Computed values

[HSEsol] CsRu2As2 [I4/mmm], neutral O interstitial, 25-atom cell: density of states within about 0.4 eV of the Fermi energy = 0.465 states/eV per atom
[r2SCAN+D3(BJ)] MgLa2Zn3Al4 [P-4m2], neutral missing Al atom (VAl) (site 3 of 3), supercell size: 30 atoms: density of states within about 0.4 eV of the Fermi energy = 0.396 states/eV per atom
[LAK] MgAgSn [F-43m], neutral Sn-on-Ag antisite, 24-atom cell: density of states within about 0.4 eV of the Fermi energy = 0.306 states/eV per atom
[vdW-DF-cx] La4BiAs2Se [P2/m], neutral As-on-Se antisite defect (AsSe), supercell size: 32 atoms: density of states within about 0.4 eV of the Fermi energy = 0.291 states/eV per atom